DFT results

NaAgBi2S4 (P2/m), element: Ag / PBEsol, harmonic / lowest non-acoustic phonon frequency at Γ using the PBEsol functional (negative values denote imaginary modes): 42 cm^-1 / highest Γ-point phonon frequency without LO-TO splitting (PBEsol): 265 cm^-1 / PBEsol-calculated frequency of the lowest-lying cell-doubling phonon (negative for an unstable mode): -40 cm^-1 / PBEsol frequency of the most unstable phonon mode (negative, or 0 if no mode is unstable): -40 cm^-1 / maximum lattice vibrational frequency at the PBEsol level: 271 cm^-1
YBe2Al2 (#139) / DFT-r2SCAN / phonon-limited resistivity at 300 K along the most conductive direction (r2SCAN): 7.72 μΩ-cm / maximum-to-minimum directional resistivity ratio from the r²SCAN functional: 1.84 / electrical resistivity due to phonon scattering at 77 K, calculated with Ziman's formula and the r2SCAN functional: 0.69 μΩ-cm / temperature coefficient of the phonon-limited resistivity at 300 K: 0.45 % per K / Drude relaxation time at 300 K (r2SCAN): 20.4 fs / unscreened plasma frequency ωp from the r²SCAN functional: 5.13 eV
RbK2Ba3P3 (#38) / r2SCAN+rVV10 / net magnetic moment μ: 0.00 μ_B/atom
2H-SnS2 / r2SCAN+rVV10 with independent particles and HSE06's gap, at 589 nm / refractive-index anisotropy Δn at 589 nm (when below the direct energy gap): 0.105 / refractive index n at 589 nm (below the direct band gap): 2.84
Rb2ZnSnS4 (#82) / DFT-r2SCAN / mass density: 3.52 g/cc / cohesive energy of the solid: 3.31 eV atom⁻¹
ZrVSb (P-3m1) / DFT-r2SCAN / net magnetic moment μ: 0.00 μ_B/atom
WO3 (#183) / DFT-r2SCAN / mass density: 6.34 g/cc / formation energy with respect to competing phases: 17 meV per atom / cohesive energy of the solid: 6.40 eV atom⁻¹; vs experiment: WO3 (P21/c): density 7.16 g/cm³ (specific gravity), cohesive energy 2439.8 kJ/mol (standard enthalpy of atomisation at 298 K)
ScFeCoSn (#216) / DFT-r2SCAN / mass density: 7.51 g/cc / formation energy with respect to competing phases: 290 meV per atom / cohesive energy of the solid: 4.34 eV atom⁻¹ / Fermi-level density of states: 0.83 per eV per atom
InGaSe2 (#186) / DFT-HSE06 / calculated minimum direct energy gap: 1.23 eV
YCoSi (#62) / DFT-r2SCAN / max. atomic moment: 1.09 μB / saturation magnetic polarisation Js: 0.00 T / absolute DOS spin polarization at EF: 0.0 % / E(lowest non-FM order) − E(FM): -40 meV per magnetic atom
LiMgCdIn (Pmn21) / r2SCAN, for the best-conducting or the mean polarisation / lowest plasmon energy ħω_p (highest-conductivity or averaged polarization): 10.33 eV
Hg(OH)F (#31) / r2SCAN+rVV10 / static dielectric constant: 11.8